Computed values

CrMgRb₂Cl₆ in P4/mmm; r²SCAN+U+rVV10; ΔE_f -1.99 eV per atom